Simulation summary

DFT (PBEsol) predicts that the (010) facet of orthorhombic RbAgH2Br4 [I222] (8.1 Å thick film) has a calculated bandgap of 3.25 eV.
r2SCAN+rVV10 gives the (100) facet of tetragonal YAuO [P4/nmm] (3.8 Å thick film) a calculated bandgap of 2.52 eV.
DFT (LDA) predicts that the (101) facet of tetragonal Ta3Mo2Fe [P4/mmm] (9.0 Å thick film) has a calculated bandgap of 0.00 eV.
r2SCAN+rVV10 predicts that the (100) facet of tetragonal CaMnIrGe2 [I-4m2] (4.0 Å thick film) has a calculated bandgap of 0.00 eV.
hybrid DFT (HSE06) predicts that Zn3HgS3Se [Amm2] has a calculated bandgap of 2.02 eV.
HLE17 predicts that monoclinic Tl2ZrCl4Br2 [C2/m] has a calculated bandgap of 3.27 eV.
DFT (r2SCAN) gives a slab model of the (001) surface of ordered ScTa0.5Nb0.5Ge (ca. 15 Å thick, outermost scandium exchanged for hafnium) a calculated bandgap of 0.00 eV.
mBEEF gives cubic TaNiSi [F-43m] a calculated bandgap of 0.00 eV.
MS-B86bl gives a (100) film of TiPd (about 11 Å thick) a calculated bandgap of 0.00 eV.
hybrid DFT (HSE06) predicts that the (110) facet of tetragonal ordered BaSe0.5Te0.5 [P4/mmm] (10.1 Å thick film) has a calculated bandgap of 2.58 eV.
v2-sregTM predicts that MgScTa [Fmm2] has a calculated bandgap of 0.00 eV.
HSE12s gives a sheet of Cu2TiTe3 [P21/m] (2 layers) (remark: doubtful) a calculated bandgap of 0.46 eV.